Calculated properties

zircon-type thulium vanadate (ion: Cu, by: interstitial, directions: 1) was studied in r²SCAN (on a learned potential's structures, which DFT didn't relax again where its forces were small, with any size correction from that potential's own relaxations), where its E_m (Cu_i, lowest-barrier path) equals 0.042 eV.
orthorhombic N6WZr3 [Cmc2_1, No. 36] was studied in r²SCAN (on a learned potential's structures, which DFT didn't relax again where its forces were small, with any size correction from that potential's own relaxations), where its E_m (Cu_i, lowest-barrier path) equals 1.012 eV.
fergusonite neodymium niobate was studied in r²SCAN (on a learned potential's structures, which DFT didn't relax again where its forces were small, with any size correction from that potential's own relaxations), where its E_m (Cu_i, lowest-barrier path) equals 0.602 eV.
Within r²SCAN+U (on a learned potential's structures, which DFT didn't relax again where its forces were small, with any size correction from that potential's own relaxations), orthorhombic nickel(II) arsenate [Cmce, No. 64] is found to have an E_m (Cu_i, lowest-barrier path) of 0.908 eV.
CrVO4-type indium vanadate (ion: Cu, by: interstitial, directions: 1) was studied in r²SCAN (on a learned potential's structures, which DFT didn't relax again where its forces were small, with any size correction from that potential's own relaxations), where its E_m (Cu_i, lowest-barrier path) equals 1.341 eV.
Within r²SCAN (on a learned potential's structures, which DFT didn't relax again where its forces were small, with any size correction from that potential's own relaxations), orthorhombic potassium zirconate [Pnma, No. 62] is found to have an E_m (Cu_i, lowest-barrier path) of 1.037 eV.
orthorhombic strontium lutetium oxide [Pnma, No. 62] was studied in r²SCAN (on a learned potential's structures, which DFT didn't relax again where its forces were small, with any size correction from that potential's own relaxations) (remark: here with no correction for the supercell's size), where its E_m (Cu_i, lowest-barrier path) equals 0.58 eV.
LuGaO3 [P63cm] was studied in r²SCAN (on a learned potential's structures, which DFT didn't relax again where its forces were small, with any size correction from that potential's own relaxations), where its E_m (Cu_i, lowest-barrier path) equals 0.516 eV.
Within r²SCAN (on a learned potential's structures, which DFT didn't relax again where its forces were small, with any size correction from that potential's own relaxations), scheelite-type SrMoO4 [I41/a] (ion: Cu, by: interstitial, directions: 1) is found to have an E_m (Cu_i, lowest-barrier path) of 0.894 eV.
Within r²SCAN (on a learned potential's structures, which DFT didn't relax again where its forces were small, with any size correction from that potential's own relaxations), tetragonal Ba3GeO5 [I4/mcm, No. 140] (remark: here with no correction for the supercell's size) is found to have an E_m (Cu_i, lowest-barrier path) of 0.61 eV.
low-barium disilicate was studied in r²SCAN (on a learned potential's structures, which DFT didn't relax again where its forces were small, with any size correction from that potential's own relaxations) (remark: here with no correction for the supercell's size), where its E_m (Cu_i, lowest-barrier path) equals 0.477 eV.
trigonal Ca2O3Sr [P-3m1, No. 164] was studied in r²SCAN (on a learned potential's structures, which DFT didn't relax again where its forces were small, with any size correction from that potential's own relaxations), where its E_m (Cu_i, lowest-barrier path) equals 0.192 eV.
mayenite electride (Ca6Al7O16) (ion: Cu, by: interstitial, directions: 1) was studied in r²SCAN (on a learned potential's structures, which DFT didn't relax again where its forces were small, with any size correction from that potential's own relaxations), where its E_m (Cu_i, lowest-barrier path) equals 3.218 eV.
triclinic AsNiO3 [P1, No. 1] was studied in r²SCAN+U (on a learned potential's structures, which DFT didn't relax again where its forces were small, with any size correction from that potential's own relaxations), where its E_m (Cu_i, lowest-barrier path) equals 0.973 eV.
kagome-staircase nickel orthovanadate was studied in r²SCAN (on a learned potential's structures, which DFT didn't relax again where its forces were small, with any size correction from that potential's own relaxations), where its E_m (Cu_i, lowest-barrier path) equals 0.712 eV.
stillwellite-(Ce) (BCeO5Si) was studied in r²SCAN (on a learned potential's structures, which DFT didn't relax again where its forces were small, with any size correction from that potential's own relaxations), where its E_m (Cu_i, lowest-barrier path) equals 1.157 eV.
Within r²SCAN (on a learned potential's structures, which DFT didn't relax again where its forces were small, with any size correction from that potential's own relaxations), C-type lutetium pyrosilicate is found to have an E_m (Cu_i, lowest-barrier path) of 0.418 eV.
BaLu2ZnO5 [Pnma] (ion: Cu, by: interstitial, directions: 1) was studied in r²SCAN (on a learned potential's structures, which DFT didn't relax again where its forces were small, with any size correction from that potential's own relaxations), where its E_m (Cu_i, lowest-barrier path) equals 0.451 eV.
monoclinic FeGe2MgO6 [C2/c, No. 15] (ion: Cu, by: interstitial, directions: 1) was studied in r²SCAN+U (on a learned potential's structures, which DFT didn't relax again where its forces were small, with any size correction from that potential's own relaxations), where its E_m (Cu_i, lowest-barrier path) equals 0.877 eV.
Within r²SCAN+U (on a learned potential's structures, which DFT didn't relax again where its forces were small, with any size correction from that potential's own relaxations), Co3Al2Si3O12 [Ia-3d] is found to have an E_m (Cu_i, lowest-barrier path) of 1.233 eV.
Within r²SCAN (on a learned potential's structures, which DFT didn't relax again where its forces were small, with any size correction from that potential's own relaxations), Ba4RuO6 [R-3c] is found to have an E_m (Cu_i, lowest-barrier path) of 0.91 eV.
orthorhombic zinc silicon nitride was studied in r²SCAN (on a learned potential's structures, which DFT didn't relax again where its forces were small, with any size correction from that potential's own relaxations), where its E_m (Cu_i, lowest-barrier path) equals 0.528 eV.
Within r²SCAN (on a learned potential's structures, which DFT didn't relax again where its forces were small, with any size correction from that potential's own relaxations), olivine-type CaGaO4Y (ion: Cu, by: interstitial, directions: 1) is found to have an E_m (Cu_i, lowest-barrier path) of 0.752 eV.
Sc2GaVO6 [Ibca] (ion: Cu, by: interstitial, directions: 1) was studied in r²SCAN+U (on a learned potential's structures, which DFT didn't relax again where its forces were small, with any size correction from that potential's own relaxations), where its E_m (Cu_i, lowest-barrier path) equals 0.695 eV.